Simulation summary

PBEsol on HSE06 geometries predicts that a Co dopant on a Ti site in rutile TiO2 (P42/mnm, #136) (charge -1, spin 2, about D2h symmetry, nucleus: Co with 6 O at 1.97 to 2.01 Å, part of the defect and with the most spin) (remark: transition-metal guests' couplings missed their lab check; the ground state is unsure; the orbital term is left out, and may be large) has a ⁵⁹Co isotropic hyperfine parameter a of -124 MHz and an axial hyperfine interaction constant b for Co-59 (A∥ = a + 2b) of 39.1 MHz.